First-principles data

[GGA-PBEsol] PtCo10Fe3 [P3m1], (0001) biaxial strain, ε = -2%: net magnetic moment μ = 1.61 μB per atom
[GGA-PBEsol] Al2InPAs2 [I-4m2]: volume per atom = 23.6 Å3/atom
[GGA-PBEsol] NbCrN2 [P4/mmm], opposite spins on successive (100) layers: volume per atom = 9.6 Å3/atom
[PBE+U] Pb4AlV3O13 [R3m]: volume per atom = 12.7 Å3/atom
[HSE] Sb2S3 [R-3m], +0.75% biaxial strain in the (0001) plane: calculated VBM–CBM gap = 0.54 eV [expt.: unstrained Sb2S3 (orthorhombic): band gap = 1.7 eV (0 K, approximate)]
[SCAN] WGeSi [Pmc21] (remark: doubtful: it includes the strain energy of another functional's geometry): ΔHf = -0.08 eV/atom
[PET-MAD-S 1.6 (machine-learned potential)] HfN [P63/mmc], (0001) biaxial strain, ε = -1% (remark: without LO-TO splitting): highest optical phonon frequency at Γ = 637 cm-1
[PBE+U] Ni7Gd3BP [P63/mmc]: cell length a = 5.176 Å, lattice constant c = 14.77 Å
[GGA-PBE] MoSTe [F-43m]: ρ = 6.178 g cm⁻³, average nearest-neighbor distance = 2.532 Å, cell length a = 10.32 Å, ⟨dNN⟩ (Mo site, 3-fold coordination) = 2.366 Å
[HSE06@PBE] Al2GaInN4 [Pm], [001]–[010] shear strain: +1.5%: calculated minimum vertical band gap = 2.727 eV
[PBE+D3(BJ)] AlSb [F-43m]: ν (Hill average) = 0.272, calculated Vickers hardness (empirical relation) = 4.454 GPa, longitudinal acoustic velocity (polycrystalline average) = 4.701 km s⁻¹, polycrystalline transverse sound velocity = 2.631 km s⁻¹, θD^el = 283.8 K [expt.: Poisson's ratio = 0.33 (zincblende), Knoop hardness = 413 kgf/mm² (zincblende, 300 K), longitudinal speed of sound = 4.91 km/s, transverse speed of sound = 2.84 km/s, Debye temperature = 292 K]
[revPBE] GaScO3 [R3c]: calculated VBM–CBM gap = 3.70 eV
[LDA] Nb3TaC2N2 [Cm], +2% strain along [010], no Poisson relaxation: density of states within about 0.2 eV of the Fermi energy = 0.429 states/eV per atom, total energy per atom referenced to zero strain = 5.122 meV/atom, axial stress under uniaxial loading (tensile positive) = 6.722 GPa
[LDA] SrBaO2 [R-3m]: total (electronic + ionic) dielectric constant = 29.7
[GGA-PBEsol] In2Ba [P4/nmm], -4.5% strain along [110], no Poisson relaxation (remark: without LO-TO splitting): highest optical phonon frequency at Γ = 140 cm-1
[GGA-PBEsol] AlGa2P2As [P3m1]: volume per atom = 21.0 Å3/atom